Calculated properties

| Formula | Space group | Method | Conduction-band effective mass [mₑ] | expt. |
|---|---|---|---|---|
| SiO2 | P-1 | r2SCAN | 0.67 | SiO2 (amorphous): electron mass 0.5 m_e (film, tunnelling effective mass, thermally grown thin oxide, Fowler-Nordheim tunnelling) |
| Na3 Np1 O4 | Fmmm | r2SCAN | 12.00 | - |
| Ge1 O9 Rb2 Si3 | P63/m | r2SCAN | 0.46 | - |
| Fr4 Se4 Ti1 | I-42m | r2SCAN+rVV10 | 2.90 | - |
| Cd3 Cl3 P1 | P-3m1 | r2SCAN+rVV10 | 0.28 | - |
| Li1 Tb1 Te2 | P-3m1 | r2SCAN+rVV10 | 0.49 | - |
| Cs2Ga2Sb2O7 | P-3m1 | r2SCAN | 0.90 | - |
| Sr2HoPaBi4 | P2/m | r2SCAN+rVV10 | 2.90 | - |
| C22H24Eu2O16 | P-1 | r2SCAN+rVV10 | 39.00 | - |
| Ac1 Li1 O5 Pu1 | C2/c | r2SCAN | 8.50 | - |
| Cl8 Mn1 Rb1 Zn2 | P-1 | r2SCAN+U+rVV10 | 3.20 | - |
| Ra4LaIr3O12 | C2/m | r2SCAN | 2.60 | - |
| Cs1 Pr1 Si1 Te4 | P21/m | r2SCAN+rVV10 | 0.60 | - |
| Na5Co2S4Br | I4mm | r2SCAN | 11.00 | - |
| F1 H1 K2 | R-3m | r2SCAN | 0.59 | - |
| K2 O6 Pu1 Sr2 | C2/m | r2SCAN | 18.00 | - |
| Bi1 Cr4 O14 Rb1 | P21/c | r2SCAN | 13.00 | - |
| C12H16NiS8 | P1 | r2SCAN+rVV10 | 0.98 | - |
| Br6 Cs1 Mn1 Sm1 | P312 | r2SCAN+U+rVV10 | 1.30 | - |
| Br8 Ce1 Pb2 Rb1 | P2/m | r2SCAN+U | 20.00 | - |
| Br4 Ca1 Rb1 Tl1 | I4mm | r2SCAN+rVV10 | 1.20 | - |
| In1 O3 Y1 | Pnma | r2SCAN | 0.40 | - |
| C18H6Ag2N14 | P21/c | r2SCAN+rVV10 | 19.00 | - |
| Cl7 Fe2 Tl2 | Cm | r2SCAN+U+rVV10 | 17.00 | - |